{"compound": "BaP", "space_group": "P-6m2", "method": "PET-OMat-S (machine-learned potential)", "cell volume per atom [A^3/atom]": 33.9}
{"compound": "cubic potassium metatantalate", "system": "+1% uniaxial strain along [110]", "method": "PET-OMat-S (machine-learned potential)", "strain energy [meV per atom]": 1.104, "uniaxial tensile stress (negative in compression) [GPa]": 2.698}